Computed values

copper magnesium vanadium oxide (CuMg4V2O10) (C2) was studied in r2SCANh, where its theoretical E_gap equals 1.68 eV.

TlAgF4 (R-3m) was studied in HSEsol, where its mean atomic volume equals 14.1 Å^3/atom.